| Compound | System | Theory | Remark | E_pot relative to the resting slab plus the isolated projectile [eV] |
|---|---|---|---|---|
| initially clean buckled-dimer Si(100)-p(2×2) with 13.5 F atoms added per nm² | one impact of a neutral 25 eV Ar atom, incident along the normal, on a line that passes 1.99 Å from F 0.9 Å above the top and 1.23 Å from F 0.2 Å below the top, slab at 0 K, at the moment of the greatest force on the projectile | DFT (r2SCAN) | not checked against measurements; one trajectory, not a mean | 5.83 |
| adsorbate-free Pt(111) | one impact of a neutral 6.8 eV Xe atom, incident at 30° from the normal, on a line that passes 1.73 Å from Pt at the top and 1.21 Å from Pt at the top, slab at 0 K, at the moment of the greatest force on the projectile | PBEsol on r2SCAN geometries | not checked against measurements; one trajectory, not a mean | 3.17 |
| adsorbate-free W(100) | one impact of a neutral 15 eV He atom, incident along the normal, on a line that passes 1.08 Å from W at the top and 1.44 Å from W 1.5 Å below the top, slab at 0 K, at the moment of the greatest force on the projectile | DFT (r2SCAN) | not checked against measurements; one trajectory, not a mean | 11.77 |
| m-HfO2(-111) fluorinated to 18.3 F atoms/nm² | one impact of a neutral 25 eV Ar atom, incident along the normal, on a line that passes 1.14 Å from F 1.0 Å above the top and 1.30 Å from Hf 0.5 Å below the top, slab at 0 K, at the moment of the greatest force on the projectile | PBEsol on r2SCAN geometries | not checked against measurements; one trajectory, not a mean | 5.31 |
| bare Cu(111) | one impact of a neutral 5 eV Cl atom, incident along the normal, aimed at a point 0.1 Å from the highest Cu atom, on a line that passes 0.10 Å from Cu at the top and 1.36 Å from Cu 2.1 Å below the top, slab at 0 K, at the moment of the greatest force on the projectile | r2SCAN+rVV10 on r2SCAN geometries | not checked against measurements; one trajectory, not a mean | 2.46 |
| bare p(2×2)-reconstructed Si0.5Ge0.5(100) surface with buckled dimers | one impact of a neutral 25 eV Ar atom, incident along the normal, aimed at a point 0.1 Å from the middle of the widest gap between the top atoms, on a line that passes 0.51 Å from Ge 2.9 Å below the top and 1.52 Å from Ge 4.3 Å below the top, slab at 0 K, at the moment of the greatest force on the projectile | r2SCAN+rVV10 on r2SCAN geometries | not checked against measurements; one trajectory, not a mean | 15.34 |
| bare Mo(110) | one impact of a neutral 25 eV Ar atom, incident along the normal, on a line that passes 0.87 Å from Mo at the top and 0.84 Å from Mo 2.1 Å below the top, slab at 0 K, at the moment of the greatest force on the projectile | PBEsol on r2SCAN geometries | not checked against measurements; one trajectory, not a mean | 13.74 |
| bare MgO(100) | one impact of a neutral 35 eV Ar atom, incident along the normal, on a line that passes 1.09 Å from O at the top and 1.11 Å from Mg at the top, slab at 0 K, at the moment of the greatest force on the projectile | DFT (r2SCAN) | not checked against measurements; one trajectory, not a mean | 14.52 |